Within r²SCAN, Al3AgCa2 (P63/mmc) is found to have a reflectance (450 nm) of 61 %, a reflectance (550 nm) of 60 %, a reflectance (633 nm) of 55 % and a reflectance (650 nm) of 56 %.

RhNiY2 (P21/m) was studied in r²SCAN, where its reflectance (450 nm) equals 55 %, its reflectance (550 nm) equals 59 %, its reflectance (633 nm) equals 60 % and its reflectance (650 nm) equals 60 %.

Within r²SCAN, Al2Ta3Si4 (C2) is found to have a reflectance (450 nm) of 45 %, a reflectance (550 nm) of 45 %, a reflectance (633 nm) of 46 % and a reflectance (650 nm) of 46 %.

Be8Re3Ta (P3m1) was studied in r²SCAN, where its reflectance (450 nm) equals 52 %, its reflectance (550 nm) equals 52 %, its reflectance (633 nm) equals 53 % and its reflectance (650 nm) equals 53 %.

Ga2Sc3 (I4/mcm) was studied in r²SCAN, where its reflectance (450 nm) equals 47 %, its reflectance (550 nm) equals 51 %, its reflectance (633 nm) equals 56 % and its reflectance (650 nm) equals 57 %.

AgRhMg3 (Cmcm) was studied in r²SCAN, where its reflectance (450 nm) equals 54 %, its reflectance (550 nm) equals 51 %, its reflectance (633 nm) equals 61 % and its reflectance (650 nm) equals 63 %.

Within r²SCAN, Zr4Hf5Sc2 (C2/m) is found to have a reflectance (450 nm) of 47 %, a reflectance (550 nm) of 53 %, a reflectance (633 nm) of 59 % and a reflectance (650 nm) of 60 %.

Within r²SCAN+rVV10, Nb2AuTe4 (P3m1) is found to have a reflectance (450 nm) of 38 %, a reflectance (550 nm) of 44 %, a reflectance (633 nm) of 44 % and a reflectance (650 nm) of 43 %.

Within r²SCAN, ScNi7 (P-6m2) is found to have a reflectance (450 nm) of 49 %, a reflectance (550 nm) of 59 %, a reflectance (633 nm) of 65 % and a reflectance (650 nm) of 66 %.

Within r²SCAN, Mo2Y2Ge2C (C2/m) is found to have a reflectance (450 nm) of 47 %, a reflectance (550 nm) of 49 %, a reflectance (633 nm) of 48 % and a reflectance (650 nm) of 47 %.

MoAl2 (Cmcm) was studied in r²SCAN, where its reflectance (450 nm) equals 50 %, its reflectance (550 nm) equals 46 %, its reflectance (633 nm) equals 43 % and its reflectance (650 nm) equals 43 %.

Within r²SCAN, ZrAg3F8 (Pm-3m) is found to have a reflectance (450 nm) of 10 %, a reflectance (550 nm) of 7 %, a reflectance (633 nm) of 6 % and a reflectance (650 nm) of 6 %.

Zr2PtGa8 (P4/mmm) was studied in r²SCAN, where its reflectance (450 nm) equals 54 %, its reflectance (550 nm) equals 56 %, its reflectance (633 nm) equals 57 % and its reflectance (650 nm) equals 58 %.

Zn8Ag3Y3 (Immm) was studied in r²SCAN, where its reflectance (450 nm) equals 59 %, its reflectance (550 nm) equals 64 %, its reflectance (633 nm) equals 68 % and its reflectance (650 nm) equals 69 %.

Within r²SCAN, Fe4TaTi5 (P4/mmm) is found to have a reflectance (450 nm) of 57 %, a reflectance (550 nm) of 58 %, a reflectance (633 nm) of 58 % and a reflectance (650 nm) of 58 %.

Nb2Se (C2/m) was studied in r²SCAN, where its reflectance (450 nm) equals 49 %, its reflectance (550 nm) equals 53 %, its reflectance (633 nm) equals 53 % and its reflectance (650 nm) equals 54 %.

Sn3Ir2Y3 (Cmcm) was studied in r²SCAN, where its reflectance (450 nm) equals 46 %, its reflectance (550 nm) equals 42 %, its reflectance (633 nm) equals 43 % and its reflectance (650 nm) equals 44 %.

ZnNiZrMg (F-43m) was studied in r²SCAN, where its reflectance (450 nm) equals 50 %, its reflectance (550 nm) equals 45 %, its reflectance (633 nm) equals 44 % and its reflectance (650 nm) equals 45 %.

AlMgSr3 (Cmcm) was studied in r²SCAN, where its reflectance (450 nm) equals 56 %, its reflectance (550 nm) equals 52 %, its reflectance (633 nm) equals 58 % and its reflectance (650 nm) equals 62 %.

Within r²SCAN, Ir5MoSc2B2 (P4/mbm) is found to have a reflectance (450 nm) of 52 %, a reflectance (550 nm) of 54 %, a reflectance (633 nm) of 54 % and a reflectance (650 nm) of 54 %.

Within r²SCAN, RuTbB2 (Pnma) is found to have a reflectance (450 nm) of 42 %, a reflectance (550 nm) of 51 %, a reflectance (633 nm) of 52 % and a reflectance (650 nm) of 52 %.

TiKS2 (R-3m) was studied in r²SCAN, where its reflectance (450 nm) equals 24 %, its reflectance (550 nm) equals 19 %, its reflectance (633 nm) equals 17 % and its reflectance (650 nm) equals 16 %.

Sc2La2Si2C (I4/mmm) was studied in r²SCAN, where its reflectance (450 nm) equals 38 %, its reflectance (550 nm) equals 40 %, its reflectance (633 nm) equals 44 % and its reflectance (650 nm) equals 46 %.

IrRhHf2 (Cmcm) was studied in r²SCAN, where its reflectance (450 nm) equals 43 %, its reflectance (550 nm) equals 49 %, its reflectance (633 nm) equals 52 % and its reflectance (650 nm) equals 53 %.